- tetragonal Au2MnNb (P4/mmm), neutral B_i defect, 32-atom cell: BEEF-vdW D(E) averaged from about 0.4 eV below to about 0.4 eV above E_F 0.718 states/eV per atom, cell spin magnetic moment 0.000 Bohr magnetons, largest single-site spin moment (m_max) 3.717 Bohr magnetons
- tetragonal MgRh2Si (P4/mmm), neutral V_Mg defect, 32-atom cell: HSE06 hybrid DFT D(E) averaged from about 0.4 eV below to about 0.4 eV above E_F 0.215 states/eV per atom
- CrTi2ZrN4 (R3m), (11-20) surface, 4.6 Å film: r2SCAN meta-GGA net magnetization 0.4 μB per atom
- cubic ordered Fe3Si0.75Ge0.25 (Pm-3m): MS2 (remark: doubtful: the cells may be in different spin or electronic states, so their differences needn't come from the stated change) net magnetization 1.0 μB per atom
- rhombohedral Al2Ga3P4Sb(11-20) surface (R3m), 7.9 Å film: HSE06 hybrid DFT specific surface energy 0.7 J/m^2
- tetragonal C2CrNb (P4/mmm): PBEsol+SOC D(E) averaged from about 0.4 eV below to about 0.4 eV above E_F 0.619 states/eV per atom, largest single-site spin moment (m_max) 1.784 Bohr magnetons, largest magnitude of the atomic orbital moment μ_L 0.023 Bohr magnetons
- hexagonal Sn3Ti5 (P63/mcm), Au_Sn defect, 1 in 12: r2SCAN meta-GGA a 8.020 Å, c lattice constant 5.412 Å, average distance from the impurity site to the 11 nearest atoms 2.869 Å, volume change per atom -0.803 %
- CaLaIrCu (Amm2), (110) surface, 8.6 Å film: r2SCAN meta-GGA specific surface energy 0.9 J/m^2